Simulation summary

Compound & Symmetry & System & Functional & Work function Φ [eV] \\
\hline
Zr$_{6}$PdIn intermetallic & I4/mmm, #139 & (100) face, t$_{film}$ = 11.0 Å & PBEsol & 3.9 \\
CaPdAuGa2 & - & (100) film, about 8 Å thick (on the ordered crystal's own axes), with Cd for the outermost Au & r2SCAN & 3.9 \\
zirconium nitride (Zr$_{4}$N$_{5}$) & C2/m, #12 & (001) face, t$_{film}$ = 6.8 Å & r2SCAN+rVV10 & 3.6 \\
tantalum arsenide & P6$_{3}$/mmc, #194 & (10-10) face, t$_{film}$ = 17.3 Å & PBEsol & 4.5 \\
yttrium palladium arsenide (YPdAs) & Pnma, #62 & (100) face, t$_{film}$ = 13.9 Å & HSE06 & 2.6 \\
Ag$_{2}$CuIn$_{4}$ intermetallic & C2/m, #12 & (110) face, t$_{film}$ = 12.2 Å & PBEsol & 4.1 \\
manganese cobalt boride (MnCo$_{3}$B$_{2}$) & Fmm2, #42 & (110) face, t$_{film}$ = 7.2 Å & r2SCAN & 4.3 \\
Nb$_{2}$CN & Imm2, #44 & (100) face, t$_{film}$ = 4.5 Å & PBEsol & 4.0 \\